Within r2SCAN with independent particles and HSE06's gap, Cs2InAlF6 in Fm-3m (gap: HSE06, wavelength: 193, thickness: 500) is found to have an ion-clamped dielectric constant within the independent-particle approximation (IPA) of 2.69.